Formula  System  Method  Remark  Quadrupole coupling C_Q of ¹⁷O [MHz]
low-density amorphous structure of InGaZnO₄ at 5.53 grams per cubic centimetre  O atom (bonded to 1 In, 1 Ga and 1 Zn; 3.03 Å from the defect) at an O vacancy holding two H (charge 0; as two H on metals; the missing O was bonded to 1 In, 1 Ga and 1 Zn; nearest metals Zn at 2.6 Å, In at 2.6 Å, Ga at 2.7 Å, Zn at 2.9 Å and Zn at 3.2 Å)  LAK on r2SCAN geometries  such values missed their lab check; a learned potential made the glass  4.85